wurtzite BN, (10-10) facet, 4.4 Å film by PBEsol => surface energy 0.25 J m⁻²
tetragonal GeO2, (100) facet, 13.3 Å film by rigid-ion Morse (force field) => surface energy 2.10 J m⁻²
In2GaSbAs2 [P3m1], (11-20) facet, 4.4 Å film by PBE => surface energy 0.36 J m⁻²
Mo [Im-3m], (001) surface, 4.7 Å film by LDA (remark: doubtful: it includes the strain energy of another functional's geometry) => surface energy 3.91 J m⁻² [experiment: Mo (bcc, Im-3m): mean surface energy 2.2 J/m²]
HfTiSi2 [Pmc21], (010) surface, 15.4 Å film by WC (remark: doubtful: it includes the strain energy of another functional's geometry) => surface energy 2.59 J m⁻²
MgZnNF [P-6m2], (11-20) facet, 5.3 Å film by SevenNet-0 (machine-learned potential) => surface energy 0.76 J m⁻²
InScAl2O6 [P21/c], (001) surface, 7.7 Å film by PBE => surface energy 1.25 J m⁻²
W2Mo [I4/mmm], (001) surface, 4.7 Å film by optB88-vdW => surface energy 4.26 J m⁻²
Ca4Bi2O [I4/mmm], (100) surface, 11.8 Å film by MACE-MPA-0+D3(BJ) (machine-learned potential) => surface energy 0.96 J m⁻²
Sn4Ge3 [C2/m], (001) facet, 18.5 Å film by PBEsol (remark: doubtful: it includes the strain energy of another functional's geometry) => surface energy 0.46 J m⁻²
TiGe2O6 [C2], (001) facet, 17.6 Å film by revTPSS (remark: doubtful: it includes the strain energy of another functional's geometry) => surface energy 0.39 J m⁻²
KSrCO3F [P-6m2], (11-20) surface, 5.2 Å film by r2SCAN+D3(BJ)-ATM => surface energy 0.58 J m⁻²